Computed values

Hf0.5Zr0.5O2 (Pca2₁), (001) epitaxial film, biaxial strain of +1%, alloy modelled by one Hf16Zr16O64 SQS, spatially uniform switching via a tetragonal structure; r2SCAN+rVV10 (remark: not checked against measurements); switching barrier: 63.1 meV per formula unit; spontaneous polarization (half the charge switched along c): 50.2 μC/cm²
Ga-substituted wurtzite Al0.67Sc0.33N (8.33% cation-site substitution), (0001) film, +2% biaxial strain, one Al28Sc16Ga4N48 SQS, lowest-barrier unconstrained switching path found, 48 f.u.; PBEsol (remark: not checked against measurements); switching barrier: 53.5 meV per formula unit
La,Si-codoped polar orthorhombic (Pca2_1) ZrO2 with La on 6.25% and Si on 3.12% of the cation sites and compensating vacancies on 1.56% of the O sites, stress-free, one Zr29La2SiO63 SQS, most favourable unconstrained ferroelectric reversal path identified in a cell of 32 f.u.; r2SCAN+rVV10 (remark: not checked against measurements; its saddle is one of uniform reversal); switching barrier: 29.8 meV per formula unit
Sc-substituted wurtzite AlN (41.7% cation-site substitution), (0001) film, 0% biaxial strain, one Al28Sc20N48 SQS, lowest-barrier unconstrained switching path found, 48 f.u.; LDA (remark: not checked against measurements); switching barrier: 49.5 meV per formula unit
Hf0.5Zr0.5O2:(Sc,Ta) in the polar Pca2₁ phase, on 6.25% and 6.25% of cation sites respectively, stress-free, one Hf14Zr14Sc2Ta2O64 SQS, most favourable unconstrained ferroelectric reversal path identified in a cell of 32 f.u.; LDA (remark: not checked against measurements); switching barrier: 53.1 meV per formula unit
polar orthorhombic (Pca21) HfO2, (101) film at -3% biaxial strain, uniform polarization reversal with the polar and spacer layers swapping roles; PBEsol (remark: not checked against measurements); switching barrier: 31.0 meV per formula unit; spontaneous polarization (half the charge switched along c): 60.0 μC/cm²
Hf0.5Zr0.5O2:(Ga,Ta) in the polar Pca2₁ phase, on 6.25% and 6.25% of cation sites respectively, σ = 0, Hf14Zr14Ga2Ta2O64 SQS (one configuration), homogeneous P reversal through Pbcm, O anions traversing the metal planes; r2SCAN+rVV10 (remark: not checked against measurements); switching barrier: 140.7 meV per formula unit; energy of the reversed state relative to the start, with the dopants left in place: 3.1 meV per formula unit; spontaneous polarization (half the charge switched along c): 72.3 μC/cm²
HfO2:(Y,Nb) in the polar Pca2₁ phase, on 3.12% and 3.12% of cation sites respectively, zero stress, single Hf30YNbO64 SQS cell, homogeneous polarization switching with polar and spacer layers interchanged; LDA (remark: not checked against measurements; another path to the same state is lower); switching barrier: 129.5 meV per formula unit